Simulation summary

Task: estimate the r2SCAN meta-GGA result for Lu-substituted polar orthorhombic Hf0.5Zr0.5O2 with Lu on 12.5% of cation sites and 3.12% of the O sites vacant to compensate it (mechanically free, single Hf14Zr14Lu4O62 SQS, monodomain, long axis as 1, polarization as 3, sign of P taken from the fluorite reference) (remark: not checked against measurements).
Answer: 31 component of the piezoelectric strain tensor d 1.4 pm/V, 32 component of the piezoelectric strain tensor d -3.2 pm/V, 15 component of the piezoelectric strain tensor d 2.9 pm/V and 24 component of the piezoelectric strain tensor d 9.9 pm/V

Task: estimate the r2SCAN meta-GGA result for an O atom (bonded to 2 In and 2 Zn; 3.58 Å from the defect) at interstitial H (charge -1; as a hydroxyl; nearest metals Ga at 2.4 Å, Zn at 2.5 Å, Zn at 2.6 Å, Ga at 2.8 Å and Ga at 3.0 Å) in amorphous indium gallium zinc oxide with an atomic ratio of In:Ga:Zn = 1:1:4 (remark: such values missed their lab check; a learned potential made the glass; it may ionize in a larger cell; metals trap two of the electrons, and in HSE06 such forms are almost never as stable as charge +1).
Answer: ¹⁷O quadrupole coupling C_Q (eQV_zz/h) -2.70 MHz and η (EFG) 0.64